Simulation summary

hybrid DFT (HSE06) run on m-zirconia, substitutional Sn on the Zr site, charge +1, spin 1/2, about C1 symmetry, nucleus: Zr with 7 O at 2.05 to 2.27 Å, 2.27 Å from the atom with the most spin finished: ⁹¹Zr quadrupole coupling constant CQ = -32.9 MHz, ηQ = 0.58, N↑ − N↓ in the atom's Voronoi cell = -0.013 electrons, s-projected spin magnetization within the atom's PAW sphere = -0.002 electrons, integrated p spin density inside the atomic PAW sphere = -0.001 electrons, d contribution to the site's PAW-sphere spin magnetisation = -0.010 electrons